Simulation summary

harmonic transition-state theory on optB88-vdW//rev-vdW-DF2 gives the HCOOH* → HCO* + OH* step on acac-precovered Ru(10-15) (1.8 acac nm⁻²) (1.69 nm² cell, acac: acetylacetonate) (remark: the same calculation in rev-vdW-DF2 missed its lab check on clean surfaces' barriers) a base-10 logarithm of the forward reaction rate constant in s⁻¹ at 200 °C of 9.4, a base-10 logarithm of the forward reaction rate constant in s⁻¹ at 300 °C of 10.1, a base-10 logarithm of the forward reaction rate constant in s⁻¹ at 400 °C of 10.6 and a 300 °C reverse rate constant per site at unit coverages, log10(k/s⁻¹) of 0.3. harmonic transition-state theory on rev-vdW-DF2 gives the reaction MoO2(acac)2* → MoO2(CH3C(O)CHC(CH2)O)(acac)* + H* on Mo(321) precovered with 7.8 O per nm² (1.67 nm² cell, acac: acetylacetonate) (remark: this method missed its lab check on clean surfaces' barriers; may be too fast, as any rise to the separated fragments isn't counted) a base-10 logarithm of the forward reaction rate constant in s⁻¹ at 200 °C of 8.4, a base-10 logarithm of the forward reaction rate constant in s⁻¹ at 300 °C of 8.8, a base-10 logarithm of the forward reaction rate constant in s⁻¹ at 400 °C of 9.1 and a log10 of the reactive uptake coefficient at 300 °C, excluding site blocking by the layer of 0.0. harmonic transition-state theory on optB88-vdW//rev-vdW-DF2 gives the reaction SiH2Cl2* → SiH2Cl* + Cl* on Si-terminated CoSi2(111) precovered with 5.4 Co per nm² (1.12 nm² cell) (remark: the same calculation in rev-vdW-DF2 missed its lab check on clean surfaces' barriers; an adsorbed state may be short-lived; it may split as it lands; the barrier may be far too high, as the path may not begin at the reactant's lowest pose; the program warned about an electronic state) a base-10 logarithm of the forward reaction rate constant in s⁻¹ at 200 °C of -5.9, a base-10 logarithm of the forward reaction rate constant in s⁻¹ at 300 °C of -2.7 and a base-10 logarithm of the forward reaction rate constant in s⁻¹ at 400 °C of -0.4. harmonic transition-state theory on r²SCAN+rVV10//rev-vdW-DF2 predicts that the dissociation of adsorbed SiH3CH3 into adsorbed SiH2CH3 and H on CO-precovered Co/Si-terminated CoSi(100) (3.4 CO/nm²) (1.17 nm² surface supercell) (remark: the same calculation in rev-vdW-DF2 missed its lab check on clean surfaces' barriers; the slab's lower magnetic state isn't used) has a base-10 logarithm of the forward reaction rate constant in s⁻¹ at 200 °C of 11.0, a base-10 logarithm of the forward reaction rate constant in s⁻¹ at 300 °C of 11.4, a base-10 logarithm of the forward reaction rate constant in s⁻¹ at 400 °C of 11.7, a 300 °C reverse rate constant per site at unit coverages, log10(k/s⁻¹) of 9.5 and a log10 of the reactive uptake coefficient at 300 °C, excluding site blocking by the layer of 0.0.